{"compound": "InAl7N8", "space_group": "Cm", "system": "interstitial H, an ordered alloy", "method": "HSE06", "closest hydrogen–nitrogen distance, charge state +1 [angstrom]": 1.02, "closest hydrogen–aluminum distance, charge state -1 [angstrom]": 1.77}
{"compound": "wurtzite AlN", "space_group": "P63mc", "system": "interstitial H", "method": "DD-RSH-CAM", "closest hydrogen–nitrogen distance, charge state +1 [angstrom]": 1.01, "closest hydrogen–aluminum distance, charge state -1 [angstrom]": 1.75}